Simulation summary

GaIrOsMn (space group F-43m, No. 216) was studied in PBEsol with spin-orbit coupling in second variation, where its μ_orb of the most magnetic atom (PBEsol) equals 0.121 Bohr magnetons.

AlMnIr2 (space group R-3m, No. 166) was studied in PBEsol with spin-orbit coupling in second variation, where its μ_orb of the most magnetic atom (PBEsol) equals 0.078 Bohr magnetons.